Crystal & Symmetry & System & Functional & Formation energy per atom [eV per atom] \\
\hline
CrTiNbO6 & Pc & - & r²SCAN+U+rVV10 & -2.93 \\
As$_2$Se$_5$ & Fdd2 & - & r²SCAN+rVV10 & -0.04 \\
Al$_2$CS & Pna2$_1$ & - & r2SCAN & -0.73 \\
Ba2VS4 & Pnma & - & r2SCAN & -1.90 \\
RbMn$_4$Se$_8$ & R$\bar{3}$m & - & r²SCAN+U & -0.67 \\
Hf$_{36}$RuSn$_{18}$P$_{17}$ & P$\bar{3}$m1 & ISPIN = 1 & r2SCAN & -0.84 \\
HfCoSi & Pnma & - & r2SCAN & -0.80 \\
Fe$_6$Ga$_2$Al & C2/m & - & r2SCAN & -0.13 \\
LiBaNi(AsO4)2 & P1 & - & r²SCAN+U & -1.88 \\
Si$_3$P$_4$ & I$\bar{4}$2m & - & r2SCAN & -0.15 \\
Ho2O2Se & P-3m1 & - & r2SCAN & -3.48 \\
Nb5W4 & I4/mmm & - & r2SCAN & -0.03 \\
NaGe$_2$N$_3$ & Cmc2$_1$ & - & HSE06 & -0.24 \\
TaV & Cmmm & ISPIN = 1 & r2SCAN & 0.09 \\
Lu$_8$Bi$_7$VO$_{32}$ & C2 & - & r²SCANh & -2.28 \\
GeSiTe$_3$ & P$\bar{3}$1m & - & r²SCAN+rVV10 & -0.07 \\